When monoclinic Na2RuTaO6 (P21/c, No. 14) is calculated with DFT-r2SCAN, the volumetric mass density is 6.29 g/cm3, the ΔE vs. competing phases is 14 meV atom⁻¹ and the crystal binding energy relative to isolated atoms is 5.48 eV per atom.
When cubic LuIr3B (Pm-3m, No. 221) is calculated with DFT-PBE, the net spin moment is 0.00 μB/atom.
When tetragonal Rb2NaGdCl6 (P4/mnc, No. 128) is calculated with r²SCAN+rVV10, the formation energy from the elements is -2.47 eV per atom.
We ran DFT-r2SCAN on trigonal PdZrS2 (P3m1, No. 156) and found that its formation energy from the elements is -1.27 eV per atom.